DFT results

Co in #225, Cu-O pair (Cu on Co's site and interstitial O), separated by 2.00 Å, 4 host atoms adjacent to both, 5 Co around O, 108-site supercell by r2SCAN → μ(Cu) 0.03 μ_B, μ(O) 0.15 μ_B